Simulation summary

a-SiO2 (4.1 OH/nm²), band of the antisymmetric Si-O stretch of O bonded to C and Si (mixed with the skeletal bend at Si bonded to C and three O; one mode per cell) at the reacting site after the step O-H* + SiPh(OMe)3 → O-SiPh(OMe)2* + MeOH, computational cell 1.5 nm² in area; PBEsol (remark: not checked against measurements; one small patch, and a learned potential made the glass; the product may have lower forms; rough, from few k-points); in-plane IR intensity per cell (x + y) 180 km/mol
gaseous Ge(OMe)2⁺, doublet, rearranged, cation of: dimethoxogermanium; ωB97X-D3(BJ); zero-point vibrational energy 2.230 eV
Mg and Ti co-doped wurtzite AlN (16.7% and 16.7% of cation sites, respectively), (0001) layer biaxially strained by +3%, one Al32Mg8Ti8N48 quasirandom cell, no configurational averaging; r2SCAN (remark: the same calculation in HSE06 missed its lab check); computed VBM–CBM gap (counting any defect levels) 1.8 eV
substitutional N at the O site in a-InGaZnO with In:Ga:Zn = 1:3:2, on a host O site, original nearest neighbours Ga (1.82 Å), Ga (1.88 Å) and Zn (1.94 Å); HSE06 (relaxed in HSE06) (remark: a learned potential made the glass; not checked against measurements, and a related check on crystals missed; one site in one model); charge-state transition level (+1/0) under the CBM 1.32 eV; charge-state transition level (0/-1) under the CBM 1.10 eV; charge-state transition level (+1/-1) referenced to the VBM 1.62 eV; charge-state transition level (+1/0) referenced to the VBM 1.51 eV; charge-state transition level (0/-1) referenced to the VBM 1.74 eV
Zn and Si co-doped wurtzite AlN (4.17% and 4.17% of cation sites, respectively), zero pressure, one Al44Zn2Si2N48 SQS; r²SCAN+rVV10 (remark: this method missed its lab check); square of the thickness-mode electromechanical coupling factor kt 6.2 %
reaction Rh(CH2CHCHCH2)(Cp)* + O* → Rh(Cp)* + CH2CHCHCH2O* on Rh(211); r²SCAN+rVV10//rev-vdW-DF2 (remark: this method puts whole depositions too far uphill; the slab's lower magnetic state isn't used); ΔE_rxn (species adsorbed separately) -0.68 eV
clean W(110) vs. amorphous SiO2 with 4.1 OH/nm², initial uptake of MoCl5 after the inhibitor dichlorodimethylsilane (100 Pa; a full layer wherever it stays), precursor pressure at the surface 10 Pa; transition-state theory on r²SCAN+rVV10 (no better than guessing on published processes) (remark: this method missed its lab check on sticking probabilities; first steps on ideal surfaces, not a film's selectivity; one patch of a glass that a learned potential made; the slab has a lower form; this approach missed its lab check on selectivity; uptake on SiO2 may be too low; uptake on W(110) may be too high); log10 of the uptake rate ratio of W(110) to SiO2 at 250 °C 1.0; log10 of the uptake rate ratio of W(110) to SiO2 at 400 °C 1.8
gaseous AsMe2Ph, name: dimethyl(phenyl)arsine; ωB97M-V//ωB97X-D3(BJ) (remark: not checked against measurements); vertical ionisation energy (VIE) 8.56 eV; IE_ad 7.70 eV
the gas-phase ion-pair formation e⁻ + Sc(SiH3)Cl2 → ScCl2⁺ + SiH3⁻ + e⁻; B2GP-PLYP-D3(BJ)//ωB97X-D3(BJ) (remark: not checked against measurements); thermochemical threshold Eth(0 K) 8.29 eV
gas-phase reaction PBr3 → PBr2 + Br; CCSD(T)//PBE0-D3(BJ); bond dissociation enthalpy at 298 K 245.2 kJ/mol
dication [ZrCl2(H2O)6]²⁺ in water, eight-coordinate dodecahedral, singlet spin state; B3LYP-D4/C-PCM with 12 explicit outer waters; av. Zr–Cl bond distance 2.534 Å; average zirconium–water bond length 2.269 Å; hydrogen-bond number NHB (donor: solute, acceptor: outer waters) 9; number of solute–outer water hydrogen bonds with the solute as acceptor 1
silicon (100) surface in the 2×1 reconstruction with one fluorine atom bonded to each dimer atom, C atom (in C3H9Si; bonded to 3 H and Si; one of 3 alike) of reacted SiHMe3 (split into C3H9FSi (with F from the slab, with no bond to the surface) and H (on Si)), coverage 0.85 × 10¹⁴ cm⁻²; r²SCAN ΔSCF on r²SCAN+rVV10 geometries (remark: its lab check passed, but had no case like this; other products may be lower); C 1s BE (vs. E_vac of the adsorbate-free surface, one-point calibration to experiment) 290.01 eV
monoclinic ZrO2(-111), hydroxylated (4.5 bridging OH per nm²), reaction O-H* + MoCl5 → O-MoCl4* + HCl at a full inhibitor layer of acetylacetone (enol) (bound by Hacac + OH* → C5H7O2* + H2O; 3.0 per nm²), less one molecule per cell,, surface cell area 1.33 nm², p = 10 Pa; transition-state theory on r²SCAN+rVV10 (remark: not checked against measurements; from a constrained structure, not a true saddle; the reference layer relaxed to a lower form; the top may be a constrained point on the way into the layer; with estimated vibrations); common logarithm of the net per-site reaction rate in s⁻¹ at 250 °C, competition from other reactions ignored 0.0; common logarithm of the net per-site reaction rate in s⁻¹ at 400 °C, competition from other reactions ignored -0.3; common logarithm of the net per-site reaction rate in s⁻¹ at 550 °C, competition from other reactions ignored -0.5
ZnGaInO4 [P2/m], N(i) center, ordered-cation model, N↑ − N↓ equivalent to 0 μB at q = +5 and 1 μB at q = +4; HISS (remark: one charge is never the lowest (negative U); an unsure charge correction; such values missed their lab check); vertical emission energy for radiative capture of an electron by the defect in charge state +5 1.63 eV; vertical valence-band-to-defect transition energy, initial charge +5 2.41 eV
ZrAl3 [Pm-3m], 0.2 atomic percent excess zirconium; RPBE + transition-state theory with r²SCAN vibrations (remark: the same calculation in r2SCAN missed its lab check on diffusion in compounds; a lower path may exist); Ea(Df.u., 300 °C) for net transport of whole formula units, non-tracer 1.30 eV; log10 D of whole formula units (D in cm²/s, net transport, not tracer) at 100 °C -22.5; log10 D of whole formula units (D in cm²/s, net transport, not tracer) at 300 °C -16.4; log10 D of whole formula units (D in cm²/s, net transport, not tracer) at 400 °C -14.7
one In atom filling a monovacancy 4.5 Å beneath the Pd(111) surface; BEEF-vdW on rescaled rev-vdW-DF2 geometries (remark: the same calculation in rev-vdW-DF2 missed its lab check on pure metals); substitution energy E_sub with InH3 gas minus 3/2 H2 as the In reservoir and solid Pd as the Pd reservoir -4.00 eV
parallel bilayer of SnS2 on H-MoTe2 in AbA CaB stacking, stacking sequence read from the bottom up, capital letters denote anions, lattice-matched by strain; rev-vdW-DF2 (remark: not checked against measurements; rough, as the gap is nearly or fully closed; sensitive to the choice of valence shells); energy change on going from AbA BcA to this stacking 33.21 meV per unit cell; distance from the top atomic plane of the lower layer to the bottom atomic plane of the upper layer 3.261 Å
ZrHfO4 [Pc], Pt(Hf) center, spin magnetic moments of 1 and 0 μB in charge states -3 and -4, respectively; DD-r²SCAN (remark: it has rearranged away from the named sites; one charge is never the lowest (negative U)); charge-state transition level (-3/-4) referenced to the VBM 4.14 eV; charge-state transition level (-3/-4) under the CBM 2.19 eV
amorphous In-Ga-Zn oxide (In:Ga:Zn = 5:1:3), Zn atom (bonded to 4 O at 1.92 to 2.04 Å), defect-free, quenched sample 2; HSE06 on r²SCAN geometries (remark: such values missed their lab check; a learned potential made the glass); QCC C_Q for Zn-67 -17.6 MHz
α-Al2O3 [R-3c], Si(Al)–Vac(O) center, charge 0, spin 1/2, about C1 symmetry, nucleus: Si with 3 O at 1.78 to 1.93 Å, part of the defect and with the most spin; r²SCAN on HSE06 geometries (remark: this charge is never the stable one; the isotropic part lacks core polarization); isotropic hyperfine interaction with the ²⁹Si nucleus -1688 MHz; anisotropic HF interaction constant b for ²⁹Si (defined by A∥ = a + 2b) -15.2 MHz
Al3Ti [I4/mmm], Ir(Ti) center; r2SCAN (remark: not checked against measurements); solution energy of Ir relative to bulk Ir and bulk Ti 0.13 eV
NbSi2 [P6422], (10-12) face, outer planes as cut: Si2/Si/NbSi/Nb at depths of 0.0/0.5/0.9/1.3 Å; r²SCAN+rVV10//rev-vdW-DF2 (remark: not checked against measurements); surface energy per unit area (at mid-range chemical potentials) 2.2 J/m²
the aqueous cleavage of the Si-O bond of Si(OSiH3)3-OH (a cluster model of SiO2) by water (helped by H3PO4), 3 further explicit waters, etchant at 1 mol/L, associative path; LC-ωPBE-D3(BJ)/SMD//B3LYP-D4 (remark: this method missed its lab check; the change with temperature is unreliable); log10 of the Eyring rate constant per bond (s⁻¹) at 80 °C and 1 M etchant 0.1; log10 of the Eyring rate constant per bond (s⁻¹) at 160 °C and 1 M etchant 0.4
gas-phase formation of SiHCl2OOH and H2 from SiH2Cl2 and H2O2 by protonolysis; CCSD(T)//ωB97X-D3(BJ); enthalpy of reaction at 298 K -87.8 kJ/mol
transition state in the aqueous cleavage of the Al-O bond of Al(OH)2(H2O)-OSi(OH)3 (a cluster model of a silicate of Al) by water (helped by NH3), 3 further explicit waters, etchant at 1 mol/L, hydrolysis; at this point: Al-O breaks; ωB97M-V/SMD//B3LYP-D4; Wiberg bond index of the Al–O bond to the leaving group 0.14; central Al atomic charge (IAO) 1.50 e; IAO charge on the leaving O -1.03 e
Cu [Fm-3m], one carbon atom captured by a single vacancy, C at a site neighboring 5 Cu; r2SCAN (remark: rough, from a coarse k-mesh); trace of the relaxation volume tensor 2.9 Å³
H2S adsorbed on the clean Ir(111) surface, adsorbed as the whole molecule, 0.98 per square nanometre; r²SCAN+rVV10 (remark: at best metastable, as a reacted form is lower in r2SCAN+rVV10); net Bader charge of the adsorbate 0.22 e; ΔΦ -0.80 eV
amorphous In-Ga-Zn oxide (In:Ga:Zn = 4:2:3), Zn atom (bonded to 4 O; 3.46 Å from the defect) at an O vacancy (charge 0; the missing O was bonded to 2 In, 1 Ga and 1 Zn; nearest metals In at 1.7 Å, Zn at 1.9 Å, In at 2.5 Å, Ga at 2.6 Å and Zn at 3.5 Å); HSE06 on r²SCAN geometries (remark: such values missed their lab check; a learned potential made the glass; it may ionize in a larger cell); QCC C_Q for Zn-67 33.6 MHz
amorphous WO3 with 4.1 OH per nm² (a model of tungsten's native oxide), reaction H2 → H* + H*, 1.46 nm² cell; r²SCAN+rVV10 (remark: one patch of a glass that a learned potential made); interatomic distance across the newly formed H–O bond in the relaxed product 0.97 Å; interatomic distance across the newly formed H–W bond in the relaxed product 1.70 Å
surface reaction MoO2(CH3)I_ads → MoO2I_ads + CH3_ads over Mo(321); rev-vdW-DF2 (remark: this method missed its lab check; only an estimate, as no saddle converged); forward activation barrier from the adsorbed reactant 0.63 eV
amorphous HfO2 surface with an OH density of 6.7 nm⁻², reaction TiCl4 → TiCl3* + Cl*, 1.19 nm² of surface per supercell; r²SCAN+rVV10 (remark: not checked against measurements; one patch of a glass that a learned potential made; other bonds change too); reaction energy before product desorption, relative to the separated reactants -1.83 eV
In-Zn-O in the amorphous phase (In:Zn at. ratio 5:1), O atom (bonded to 4 In; 2.96 Å from the defect) at interstitial H (charge -1; as H on metal; nearest metals In at 1.8 Å, In at 2.6 Å, In at 2.7 Å, In at 3.0 Å and In at 3.1 Å); r2SCAN (remark: not checked against measurements; a learned potential made the glass; usually not the lowest form at this charge; without the cell's charged background, about 0.2 eV higher per unit of positive charge; with the core hole its sign may differ); initial-state O 1s binding energy relative to the average for oxygen in the defect-free film -0.23 eV; ΔEB(O 1s, initial state) with respect to the same site in the defect-free cell -0.27 eV